Calculated properties

* eitelite Na2Mg(CO3)2: r²SCAN square root of the c-axis mean-square displacement (MSD) of O at 298 K 0.118 Å, u_rms,⊥c(O, 298 K) 0.098 Å
* monoclinic Ga3AsSe3 (No. 8): r2SCAN+rVV10 and r2SCAN largest longitudinal piezoelectric stress constant 0.26 C/m², longitudinal piezoelectric d constant maximised over direction 3.6 pC/N, maximum shear piezoelectric coefficient d 6.9 pC/N, magnitude of the hydrostatic piezoelectric strain constant 2.4 pC/N, highest longitudinal piezoelectric coefficient g 34.6 mV m/N, maximum thickness-mode electromechanical coupling coefficient k_t² 0.8 %
* YPdF6 (P-1): r²SCAN average self-force constant of Y 243 N/m, average self-force constant of Pd 501 N/m, average self-force constant of F 111 N/m
* melilite-type Sr2ZnGe2OS6: r²SCAN square root of the c-axis mean-square displacement (MSD) of O at 298 K 0.101 Å, u_rms,⊥c(O, 298 K) 0.117 Å, square root of the c-axis mean-square displacement (MSD) of S at 298 K 0.097 Å, u_rms,⊥c(S, 298 K) 0.109 Å